reaction Ni(cyclo[CCHCHCHCH])* → Ni* + cyclo[CCHCHCHCH]* on Ni/Si-terminated NiSi(010) (axes b < a < c) / harmonic transition-state theory on rev-vdW-DF2 (remark: this method missed its lab check on barriers; the saddle has no imaginary mode on a rigid slab) / log10 of the forward rate constant in s⁻¹ (200 °C) 8.2 / log10 of the forward rate constant in s⁻¹ (300 °C) 9.0 / log10 of the forward rate constant in s⁻¹ (400 °C) 9.6 / log10 of the backward rate constant in s⁻¹ (300 °C, per site at unit coverages) 7.6
reaction Hhfac* → hfac* + H* on Al/Cu-terminated η2-CuAl(001) (axes b < c < a), Hhfac: hexafluoroacetylacetone (enol), hfac: hexafluoroacetylacetonate / harmonic transition-state theory on r²SCAN+rVV10//rev-vdW-DF2 (remark: the same calculation in rev-vdW-DF2 missed its lab check on barriers; the surface itself rearranges) / log10 of the forward rate constant in s⁻¹ (200 °C) 6.5 / log10 of the forward rate constant in s⁻¹ (300 °C) 7.7 / log10 of the forward rate constant in s⁻¹ (400 °C) 8.5 / log10 of the backward rate constant in s⁻¹ (300 °C, per site at unit coverages) 4.7 / log10 of the reaction probability per collision from the gas (300 °C) 0.0